First-principles data

According to rev-vdW-DF2, CCHCCH(O)CH2CH2CC adsorbed on Ir(100) has a shortest C-Ir distance (adsorbate C, surface Ir) of 1.94 angstrom, a shortest O-Ir distance (adsorbate O, surface Ir) of 2.07 angstrom, a longest C-C bond length in the adsorbate of 1.55 angstrom and an adsorbate C–O bond length of 1.44 angstrom.